Simulation summary

We ran rev-vdW-DF2 on SiClI2 adsorbed on Ru/Si-terminated CsCl-type RuSi(110) (remark: this method missed its lab check) and found that its E_form using HCl, SiH4, HI and H2 gases as references is -4.43 eV.